Calculated properties

| formula | system | theory | In(central)–O(leaving) Wiberg index | Wiberg bond order (WBO) of the forming indium–fluorine bond |
|---|---|---|---|---|
| first TS in the In-O bond-breaking reaction of HF2⁻(aq) with the In2O3 model cluster InF2(H2O)-OIn(OH)2(H2O) | 3 further explicit waters, etchant at 1 mol/L, a path on which the metal first binds the new group; at this point: In-F forms | ωB97M-V/SMD//B3LYP-D4 | 0.38 | 0.16 |